## In2Al3BAs6 in Cm, Ga substituting for In (site 2 of 2), 1 in 6
PBEsol+D3(BJ) results
remark: doubtful: it includes the strain energy of another functional's geometry
substitutional energy: -0.44 eV

## B2 VRu in Pm3̄m, no. 221, Au_V center, 1 out of 16
r²SCAN results
substitutional energy: 0.46 eV

## VPt3 in Pm-3m, Lu substituting for V, 1 in 8
HSE results
substitutional energy: -1.10 eV

## tetragonal UIr₂Si₂ in I4/mmm, no. 139, Hf_U center, 1 out of 6
LDA results
remark: doubtful: it includes the strain energy of another functional's geometry
substitutional energy: -0.72 eV

## laitakarite (Bi₄Se₃) in R3̄m, no. 166, Cd_Bi center (3-fold site), 1 out of 16
PBEsol+D3(BJ) results
remark: doubtful: it includes the strain energy of another functional's geometry
substitutional energy: 0.99 eV

## monoclinic CuCd₂GaS₄ in Cm, no. 8, Ge_Ga center, 1 out of 4
HSE results
remark: doubtful: it includes the strain energy of another functional's geometry
substitutional energy: 1.87 eV

## TaB in Cmcm, V substituting for Ta, 1 in 14
SevenNet-l3i5 (machine-learned potential) results
substitutional energy: 0.37 eV

## tetragonal Sr₂Pd₄Sn₃As in P4̄m2, no. 115, Ni_Pd center (site 3 of 3), 1 out of 16
r²SCAN results
substitutional energy: 0.63 eV

## HfTiSb in P4/nmm, Sn substituting for Sb, 1 in 8
TM results
remark: doubtful: it includes the strain energy of another functional's geometry
substitutional energy: 0.39 eV

## tetragonal Nb₁₄VSn in P4/mmm, no. 123, Zr_Nb center (site 3 of 5), 1 out of 28
SCAN+rVV10 results
remark: doubtful: it includes the strain energy of another functional's geometry
substitutional energy: 0.24 eV

## orthorhombic La₂PtCu₃Al₄ in C222, no. 21, Hg_Al center (site 2 of 3), 1 out of 12
r2SCAN+rVV10 results
substitutional energy: 0.59 eV

## rhombohedral V₃Cr₄ in R3̄, no. 148, Mn_Cr center (next to 8 Cr), 1 out of 16
HSE results
substitutional energy: 0.50 eV

## hexagonal Nb₂ZnAl₃ in P6₃/mmc, no. 194, Ni_Zn center, 1 out of 6
GGA-PBEsol results
substitutional energy: -1.47 eV

## CaZrIr4Si4 in P4/mmm, Pd substituting for Ir, 1 in 12
r²SCAN results
substitutional energy: 0.67 eV

## TaSiTe in P4/nmm, Br substituting for Te, 1 in 8
HSE results
remark: doubtful: it includes the strain energy of another functional's geometry
substitutional energy: 0.54 eV

## tetragonal YCoSi in P4/nmm, no. 129, Hf_Y center, 1 out of 8
LDA results
remark: doubtful: it includes the strain energy of another functional's geometry
substitutional energy: 0.24 eV